- ZrHfO4 in Pc, complex of Al replacing Hf and Al replacing Zr, polar orthorhombic phase, Hf and Zr in alternate (001) planes, charge -1, spin 1/2, about C1 symmetry, nucleus: O with 1 Al at 1.99 Å, 1 Zr at 2.40 Å and 1 Hf at 2.42 Å, with the most spin: DD-PBE0 on HSE06 geometries (remark: this charge is never the stable one) isotropic hyperfine parameter a for ¹⁷O -45.6 MHz, ¹⁷O anisotropic hfi parameter (A∥ − a)/2 -122 MHz, ¹⁷O C_Q -13.2 MHz, Voronoi spin population of the atom 0.811 electrons
- polar orthorhombic (Pca21) HfO2 with Sc on 6.25% of the cation sites and compensating vacancies on 1.56% of the O sites, (111) film at -3% biaxial strain, one quasi-random Hf30Sc2O63 cell, uniform polarization reversal with the polar and spacer layers swapping roles: r2SCAN meta-GGA (remark: the same calculation in r2SCAN+rVV10 missed its lab check; real films switch at far lower fields) intrinsic E_c from the steepest slope of the path (forward) 13.5 MV/cm, E_c (intrinsic, max. path slope, backward) 9.8 MV/cm
- Si0.5Ge0.5(100)-(2×1):Cl surface with one Cl bonded to each dimer atom, one impact of a neutral 25 eV Ar atom, along the surface normal, aimed 0.1 Å off the outermost atom (Cl), line of flight 0.10 Å from Cl located 2.0 Å above the top and 0.75 Å from Ge at the top, substrate at 0 K: r2SCAN+rVV10 on r2SCAN geometries (remark: not checked against measurements; not converged with the k-mesh; one trajectory, not a mean) residual energy change ΔE (relaxed slab and departed species at rest minus unperturbed slab and free projectile) 6.82 eV
- AlRh in Pm-3m, Cr diffusion via vacancies, substitutional on the Al site, paired with V_Al: optB86b-vdW on r2SCAN geometries (remark: not checked against measurements) binding energy of the solute–vacancy pair (positive values mean binding) -0.05 eV
- bond-breaking step CH3NC(CH2)N* → CH2CN* + CH3N* on η2-CuAl(001) (b < c < a) terminated in Al/Cu: harmonic transition-state theory on RPBE//rev-vdW-DF2 (remark: the barrier may be too low, as DFT didn't follow the whole path) decadic logarithm of the forward rate coefficient in s⁻¹ at 200 °C 0.1, decadic logarithm of the forward rate coefficient in s⁻¹ at 300 °C 2.5, decadic logarithm of the forward rate coefficient in s⁻¹ at 400 °C 4.3, log10 k_b (s⁻¹ per site, unit coverages) at 300 °C 2.4
- alpha-quartz SiO2 in P3221, complex of Zr replacing Si and a Na interstitial, charge 0, spin 1/2, about C1 symmetry, nucleus: Na with 6 O at 2.14 to 2.47 Å, part of the defect, 3.16 Å from the atom with the most spin: PBEsol on HSE06 geometries (remark: this charge is never the stable one; the sign means little, as η is near 1) C_Q(²³Na) 5.05 MHz
- wet-etch cleavage of the Si–As linkage in SiF3–AsH2 by OH⁻ in aqueous solution, a cluster model for arsenic-doped silicon, 3 additional explicit water molecules, 1 M etchant, associative mechanism: B3LYP-D4/C-PCM (remark: this method missed its lab check) Gibbs energy change at 25 °C on going from the structure at the foot of the ωB97M-V barrier to the one at its top 44.8 kJ mol⁻¹
- a single Co adatom on Si(100)-(2×1), with one Cl on each dimer atom, including any reaction with the surface: rev-vdW-DF2 (remark: the same calculation in r2SCAN+rVV10 missed its lab check; an atom lies within the surface; it reacts with the surface, and a lower structure may well be missing) adatom binding energy E_b, free-atom reference (positive = bound) 4.04 eV